β-InSe, Se-site As (As$_\text{Se}$), 1 of 16 replaced by PBE+D3(BJ) -> substitutional energy 1.60 eV
Sn5GeSi10 (P2), Mg substituting for Sn (site 2 of 4), 1 in 10 by GGA-PBEsol -> substitutional energy 1.09 eV
HfSn2SiO8 (Cmm2), Ga substituting for Sn (site 1 of 2), 1 in 8 by GGA-PBE (remark: doubtful: it includes the strain energy of another functional's geometry) -> substitutional energy 0.50 eV
ThIr$_3$B$_2$ (P6/mmm, No. 191), Ir-site Fe (Fe$_\text{Ir}$), 1 of 18 replaced by r²SCAN -> substitutional energy 1.26 eV
TiCuAl$_3$ (P3m1, No. 156), Cu-site Rh (Rh$_\text{Cu}$), 1 of 6 replaced by GGA-PBEsol -> substitutional energy -1.69 eV
TaWS3Te (P3m1), Al substituting for W, 1 in 4 by rev-vdW-DF2 -> substitutional energy 1.42 eV
ordered Ga$_{0.5}$Al$_{0.5}$P (P$\bar{4}$m2, No. 115), Ga-site Cd (Cd$_\text{Ga}$), 1 of 8 replaced by MACE-MPA-0 (machine-learned potential) -> substitutional energy 0.73 eV
TaSnSe$_4$ (P2/m, No. 10), Sn-site Bi (Bi$_\text{Sn}$), 1 of 4 replaced by PBE+D3(BJ) -> substitutional energy 0.31 eV
SnGe$_2$Sb$_2$Te$_6$ (Cm, No. 8), Ge-site Bi (Bi$_\text{Ge}$) (site 1 of 2), 1 of 6 replaced by r²SCAN (remark: doubtful: it includes the strain energy of another functional's geometry) -> substitutional energy 0.05 eV
beta-Li$_3$PO$_4$, O-site N (N$_\text{O}$) (site 2 of 3), 1 of 16 replaced by GGA-PBEsol -> substitutional energy 5.43 eV
KAlSiO4 (P31c), Ga substituting for Si, 1 in 6 by r²SCAN -> substitutional energy 6.43 eV
ordered Sn$_{0.25}$Si$_{0.75}$O$_2$ (Immm, No. 71), Sn-site Bi (Bi$_\text{Sn}$), 1 of 4 replaced by r²SCAN -> substitutional energy 5.07 eV